Computed values

Q: What does LAK on r2SCAN geometries give for a Ga atom (bonded to 5 O; 3.92 Å from the defect) at an O vacancy holding two H (charge +2; as one H on metal and a hydroxyl; the missing O was bonded to 3 In and 1 Ga; nearest metals Ga at 1.9 Å, In at 2.3 Å, In at 2.4 Å, In at 2.6 Å and In at 3.5 Å) in amorphous InGaZnO4 of low density (5.53 g/cm³) (remark: such values missed their lab check; a learned potential made the glass; includes a lasting rearrangement of the glass)?
A: The quadrupole coupling C_Q of ⁷¹Ga is 14.8 MHz.